{"formula": "reaction CHF2I(g) + e⁻ → CHFI⁺(g) + F⁻(g) + e⁻", "xc": "B2GP-PLYP-D3(BJ)//ωB97X-D3(BJ)", "remark": "not checked against measurements", "thermodynamic threshold energy at 0 K [eV]": 9.58}
{"formula": "wurtzite AlN", "sg": "P63mc", "case": "interstitial C, charge +2, no free-carrier scattering, 1e20 defects/cm³", "xc": "r2SCAN + T-matrix and Boltzmann transport", "remark": "this method missed its lab check on dopants that give free carriers; the defect's scattering is probably a little low", "κL (⊥ c, 300 K) [W/(m·K)]": 112, "κph(300 K) along c [W/(m·K)]": 115}
{"formula": "reaction Ni(CH3CH(CH3)NCHCHNC(CH3)CH3)(iPr-dad)* → Ni(iPr-dad)* + CH3CH(CH3)NCHCHNC(CH3)CH3* on Ni/Si-terminated NiSi(111)", "case": "iPr-dad: 1,4-diisopropyl-1,4-diazabutadiene", "xc": "optB88-vdW//rev-vdW-DF2", "remark": "the same calculation in rev-vdW-DF2 missed its lab check; close to its periodic image, so may depend on the cell's size; the barrier may be far too high, as the path may not begin at the reactant's lowest pose; no saddle was found on the path", "proposed-path barrier height above the adsorbed initial state [eV]": 0.82}
{"formula": "bare W(110)", "case": "full inhibitor layer of trimethoxy(phenyl)silane (bound by SiPh(OMe)3 → SiC9H13O3* + ½ H2), 1.48 nm² cell, 1.3 molecules per nm²", "xc": "r2SCAN+rVV10", "remark": "a molecule has in effect broken", "work function Φ [eV]": 3.05}
{"formula": "solution-phase reaction HF + SiH2(OH)(SiH2OH) → SiH2F(OH) + SiH3(OH) (solvent: water)", "case": "undissociated molecules at 1 mol/L in pure water, no explicit solvent", "xc": "LC-ωPBE-D3(BJ)/SMD//B3LYP-D4", "remark": "checked against only a few measurements; the continuum hydrates HF too weakly", "ΔG_rxn at 25 °C [kJ mol⁻¹]": -146.8}
{"formula": "amorphous form of InGaZnO4", "case": "Ga atom (bonded to 4 O; to 5 O without the defect; 3.81 Å from the defect) at interstitial H (charge +1; as a hydroxyl; nearest metals Ga at 2.3 Å, Zn at 2.6 Å, In at 2.8 Å, In at 2.9 Å and In at 3.0 Å)", "xc": "r²SCAN", "remark": "such values missed their lab check; a learned potential made the glass; includes a lasting rearrangement of the glass", "quadrupole interaction constant C_Q of the ⁷¹Ga nucleus [MHz]": 25.8, "electric field gradient asymmetry parameter": 0.85}
{"formula": "hydroxylated α-cristobalite SiO2(101) (single silanols, 4.9 OH/nm²)", "case": "O atom (in C2HO3Ru; bonded to C; one of 2 alike) of the adsorbed product of the step O-Ru(C5H5)(CO)2* + H2O → O-Ru(OH)(CO)2* + CpH (earlier: RuCpEt(CO)2 binds at O-H and loses Et as C2H6), coverage 0.61 per nm²", "xc": "HSE06 ΔSCF on r2SCAN+rVV10 geometries", "remark": "its lab check passed, but had no case like this; the product may have lower forms", "O 1s core-electron binding energy (CEBE) from the adsorbate-free substrate's vacuum level on a scale anchored to one measured line [eV]": 540.30, "ΔEB(O 1s) relative to the substrate line [eV]": 2.35}
{"formula": "gaseous AuCl3", "case": "name: gold trichloride", "xc": "B2GP-PLYP-D3(BJ)//ωB97X-D3(BJ)", "remark": "not checked against measurements", "adiabatic IP (cation undergoes rearrangement) [eV]": 10.12, "vertical electron affinity [eV]": 4.09, "adiabatic electron affinity Eea [eV]": 4.45, "vertical detachment energy of the anion [eV]": 4.72}